{"formula": "N-for-O substitution in a monoclinic ZrO2(010) stack with TiN(001) electrodes on both sides and 5.5 extra O per nm²", "case": "0.7 angstrom from the electrode's outer atomic plane at interface no. 1, bonding partners 1 Ti and 2 Zr, 9.2×10¹³ per square centimetre", "xc": "LAK", "remark": "one site in one model; the defect moves or rebonds away from this site; includes another atom's leaving its site; includes a wider rearrangement of the stack; only its sign was checked against measurements", "shift of the electron barrier (positive if the effective work function rises) [eV]": 0.02}
{"formula": "otherwise clean 2×1-reconstructed Si(001) under an in-plane strain of −3.0%", "case": "reaction GeH3* → GeH2* + H* (decomposition of an adsorbed fragment; the group's H moves to a surface Si atom that is two bonds from its site, and its Ge atom bonds to a surface Si atom that is bonded to its site) at the two atoms of one dimer (Si-GeH3 and Si-H), surface supercell of 2.22 nm²", "xc": "transition-state theory on RPBE//r2SCAN+rVV10", "remark": "r2SCAN+rVV10 missed its lab check on barriers; a bare dimer is flat rather than buckled in some state; a state with two lone dangling bonds may have a lower, spin-polarized form", "log10 of the rate constant of crossing the barrier in s⁻¹ (400 °C)": 6.6, "log10 of the rate constant of crossing the barrier in s⁻¹ (600 °C)": 8.1, "log10 of the rate constant of crossing the barrier in s⁻¹ (800 °C)": 8.9, "log10 of the rate constant of crossing the barrier in s⁻¹ (1000 °C)": 9.6}
{"formula": "cyclo[CH2CH2CH2CHCH] adsorbed on Si-terminated TaSi2(10-12)", "xc": "rev-vdW-DF2", "remark": "this method missed its lab check", "adsorption energy (negative if bound) [eV]": -1.04, "formation energy (against CH4(g) and H2(g)) [eV]": 3.77}
{"formula": "further N atom added to Ru(0001) with an existing N coverage of 5.9 atoms nm⁻²", "case": "A = 1.02 nm²", "xc": "r2SCAN+rVV10//rev-vdW-DF2", "remark": "the same calculation in rev-vdW-DF2 missed its lab check on clean surfaces", "formation energy (against NH3(g) and H2(g)) [eV]": 0.79, "change in adsorption energy from the clean surface (positive if weaker) [eV]": 1.17}
{"formula": "4H-CSi", "sg": "P63mc", "case": "point defect Ir_Si, 4H polytype, Si(h) site, q = +1, no phonon-carrier scattering, defect concentration 1×10²⁰ cm⁻³", "xc": "PBEsol (partly with r2SCAN force constants) + T-matrix and Boltzmann transport", "remark": "the same calculation in r2SCAN missed its lab check on dopants that give free carriers; from a small supercell, whose images affect the defect strongly; the force constants are rough", "mean phonon-defect scattering rate from the mass change alone (2 THz) [ns⁻¹]": 4.8, "mean phonon-defect scattering rate from the mass change alone (3 THz) [ns⁻¹]": 71, "mean phonon-defect scattering rate from the mass change alone (4 THz) [ns⁻¹]": 780, "mean phonon-defect scattering rate from the mass change alone (6 THz) [ns⁻¹]": 110, "mean phonon-defect scattering rate from the mass change alone (8 THz) [ns⁻¹]": 60, "mean phonon-defect scattering rate from the mass change alone (12 THz) [ns⁻¹]": 67}
{"formula": "gaseous SnCl3(acac)⁻", "case": "doublet, anion of: (acetylacetonato)trichlorotin", "xc": "ωB97X-D3(BJ)", "zero-point energy [eV]": 3.150}
{"formula": "a-SiCN:H (39 at.% H, Si36N22C28H54)", "case": "reaction Si-H + NH3 → Si-NH2 + H2 of one molecule with one Si-H bond, min. found across such bonds", "xc": "rev-vdW-DF2 on r2SCAN+rVV10 geometries", "remark": "barely checked against measurements; the glass is a bond-switching model; probably about 0.2 eV too low, to judge by coupled cluster on molecules", "transition-state energy (relative to the free gas and the empty glass) [eV]": 0.77}
{"formula": "gas-phase formation of CH3SiH(CH3)SiH3 and CH4 from SiH(CH3)3 and SiH4 by silylation", "xc": "transition-state theory with Eckart tunneling on PBE0-D3(BJ)//ωB97X-D3(BJ)", "remark": "not checked against measurements", "log10 of the rate constant in cm³ molecule⁻¹ s⁻¹ (100 °C, high-pressure limit)": -52.9, "log10 of the rate constant in cm³ molecule⁻¹ s⁻¹ (200 °C, high-pressure limit)": -44.4, "log10 of the rate constant in cm³ molecule⁻¹ s⁻¹ (300 °C, high-pressure limit)": -38.8, "log10 of the rate constant in cm³ molecule⁻¹ s⁻¹ (400 °C, high-pressure limit)": -34.8}
{"formula": "SiMe3(OMe) adsorbed on Mo(110), with half a layer of O in threefold hollows (2×1)", "case": "0.89 intact molecules per nm²", "xc": "RPA@PBEsol//r2SCAN+rVV10", "remark": "not checked against measurements; at best metastable, as a reacted form is lower in r2SCAN+rVV10", "adsorption energy (negative if bound) [eV]": -0.67}
{"formula": "elementary step *RuCl → *Ru + *Cl on the Al-terminated (100) surface of RuAl", "xc": "r2SCAN+rVV10//rev-vdW-DF2", "remark": "the same calculation in rev-vdW-DF2 missed its lab check", "activation barrier from the adsorbed reactant [eV]": 0.62}
{"formula": "amorphous InGaZnO4 cooled from the melt at 3 K/ps", "case": "In atom (neighbours O at 2.11, 2.16, 2.17 and 2.25 Å; nearest metal Zn at 2.90 Å; 4.98 Å from the defect) with the most spin in its sphere at an O vacancy holding one H (charge 0; as H on metal; the missing O was bonded to 1 In, 1 Ga and 1 Zn; nearest metals Zn at 1.7 Å, In at 2.0 Å, Ga at 2.4 Å, Ga at 3.4 Å and Ga at 3.6 Å)", "xc": "HSE06 on r2SCAN geometries", "remark": "a learned potential made the glass; this form is never the stable one in HSE06", "net s spin on the atom (in its PAW sphere) [electrons]": 0.089, "net p spin on the atom (in its PAW sphere) [electrons]": 0.056, "net d spin on the atom (in its PAW sphere) [electrons]": 0.015}
{"formula": "gas-phase reaction C6H5NH2 + Si(NH2)(OSiH3)3 → NH3 + Si(OSiH3)3(NHC6H5)", "case": "second reactant: a molecular model of an amino group on oxide; surface modeled: silicon oxynitride", "xc": "PW6B95-D3(BJ)//ωB97X-D3(BJ)", "remark": "not checked against measurements", "reaction enthalpy at 298 K [kJ/mol]": -11.6}